Q: What does r2SCAN with spin–orbit coupling give for hexagonal Na6ZnO4 (P63mc)?
A: The valence-band spin splitting Δ_v is 0.00 meV and the conduction-electron spin splitting is 0.00 meV.

Q: What does r2SCAN with spin–orbit coupling give for tetragonal TlInPo2 (I4/mcm)?
A: The valence-band spin splitting Δ_v is 0.00 meV, the valence-band spin-splitting constant is 0.00 eV Å, the conduction-electron spin splitting is 0.00 meV and the conduction-band spin-splitting coefficient α is 0.00 eV Å.

Task: estimate the r2SCAN with spin–orbit coupling result for K2TaH7 (C2/c).
Answer: valence-band spin splitting Δ_v 0.00 meV, valence-band spin-splitting constant 0.00 eV Å, conduction-electron spin splitting 0.00 meV and conduction-band spin-splitting coefficient α 0.00 eV Å

Task: estimate the r2SCAN with spin–orbit coupling result for Sr3SeO6 (Cc).
Answer: valence-band spin splitting Δ_v 0.00 meV and conduction-electron spin splitting 0.00 meV